Ba<sub>2</sub>HgWO<sub>6</sub> (space group #87) by HSE06 → formation energy per atom -2.20 eV atom⁻¹